First-principles data

Ag3TaS4 (#215) by derived from HSE06, and from the study of doping limits (r2SCAN+rVV10, against HSE06's band edges) -> doping-limit window width 1.58 eV